| compound | case | theory | remark | result |
|---|---|---|---|---|
| HBr adsorbed on the nitrogen-terminated (10-11) face of epsilon-phase TaN | - | RPBE//rev-vdW-DF2 | the same calculation in rev-vdW-DF2 missed its lab check | chemisorption or physisorption energy (negative if bound) -0.31 eV |
| SiBr4/Si(100)-p(2×2), clean surface with buckled dimers | molecular adsorption, coverage 0.85 nm⁻² | r2SCAN+rVV10 | at best metastable, as a reacted form is lower in r2SCAN+rVV10 | net QTAIM charge of the adsorbate 0.01 e; change in vacuum level on adsorption -0.46 eV |
| gas-phase dissociation SnH(vinyl)⁺ (rearranged) → SnH⁺ + C2H3 | - | ωB97M-V//ωB97X-D3(BJ) | not checked against measurements | 0 K dissociation energy 3.40 eV |
| single Rh adatom at a close-packed step of Ir(100) | - | transition-state theory on PBEsol with r2SCAN+rVV10's prefactor | the same calculation in r2SCAN+rVV10 missed its lab check on barriers | rate constant k(25 °C) per path for hops along the step's lower edge 0.00061 s⁻¹; rate constant k(100 °C) per path for hops along the step's lower edge 0.98 s⁻¹; rate constant k(250 °C) per path for hops along the step's lower edge 4500 s⁻¹; rate constant k(400 °C) per path for hops along the step's lower edge 480000 s⁻¹ |